First-principles data

HSE06 predicts that Ge incorporated on the W sublattice in tungsten trioxide (WO₃) in P2₁/c has a dNN(Ge–O) at q = +3 of 1.71 angstrom, a germanium displacement from the lattice site in the +3 charge state of 0.88 angstrom, a dNN(Ge–O) at q = +2 of 1.73 angstrom, a germanium displacement from the lattice site in the +2 charge state of 0.76 angstrom, a dNN(Ge–O) at q = -2 of 1.80 angstrom and a germanium displacement from the lattice site in the -2 charge state of 0.06 angstrom.

DD-RSH-CAM predicts that Ge incorporated on the Ti sublattice in rhombohedral barium titanate in R3m (remark: this charge state isn't settled) has a dNN(Ge–O) at q = +2 of 1.75 angstrom, a germanium displacement from the lattice site in the +2 charge state of 0.32 angstrom, a dNN(Ge–O) at q = +1 of 1.77 angstrom, a germanium displacement from the lattice site in the +1 charge state of 0.23 angstrom, a dNN(Ge–O) at q = 0 of 1.86 angstrom and a germanium displacement from the lattice site in the 0 charge state of 0.08 angstrom.